Task: estimate the TM result for a (110)-oriented AgBSe₂ surface (I4̄2d, #122) (4.0-Å-thick slab).
Answer: ionization potential 5.92 eV

Q: What does GGA-PBEsol give for a (010)-oriented Ge₂NbO₆Y surface (Amm2, #38) (12.4-Å-thick slab)?
A: The ionization potential is 6.09 eV.

Q: What does GGA-PBEsol give for a (112̄0)-oriented AlAs₃In₄Sb₂ surface (R3m, #160) (8.7-Å-thick slab)?
A: The ionization potential is 4.85 eV.

Q: What does WC give for a (100)-oriented Cd₃SSeTe surface (Imm2, #44) (4.4-Å-thick slab)?
A: The ionization potential is 5.41 eV.

Task: estimate the GGA-PBEsol result for a (010)-oriented Al₂Ga₂InP₅ surface (Cm, #8) (3.9-Å-thick slab).
Answer: ionization potential 5.74 eV

Task: estimate the GGA-PBEsol result for the (010) surface of LiVTiSe4 (Cm) (6.9 Å film).
Answer: ionization potential 5.10 eV

Q: What does LDA give for a (112̄0) surface slab of InS₂Sc (with a thickness of about 7 Å, orientation given in the ordered crystal's own axes)?
A: The ionization potential is 5.28 eV.

Q: What does WC give for a (010)-oriented F₂Mg surface (Pbcn, #60) (11.1-Å-thick slab)?
A: The ionization potential is 8.30 eV.

Task: estimate the GGA-PBEsol result for the (001) surface of MgCuP (P4/nmm) (18.3 Å film).
Answer: ionization potential 2.95 eV

Q: What does rVV10 give for an isolated sheet of PbSSeSn (Pm, #6) (1-layer) (remark: doubtful)?
A: The ionization potential is 5.07 eV.

Task: estimate the WC result for a (010)-oriented ClO₂SbSr surface (P2₁/m, #11) (12.5-Å-thick slab).
Answer: ionization potential 5.11 eV

Task: estimate the GGA-PBEsol result for a (100)-oriented F₅KRb₄ surface (I4/m, #87) (8.8-Å-thick slab).
Answer: ionization potential 5.57 eV